crystal  space group  method  result
RbMoTeO6  P312  PET-MAD-S 1.6 (machine-learned potential)  G_VRH 20.03 GPa; polycrystalline Young's modulus (Hill) 53.15 GPa; elastic modulus C11 144.4 GPa; elastic modulus C12 90.55 GPa; elastic modulus C13 16.74 GPa; elastic modulus C33 43.63 GPa
HfRhP  P31m  rSCAN  mean density of states in a window of roughly ±0.4 eV centred on E_F 0.436 states/eV per atom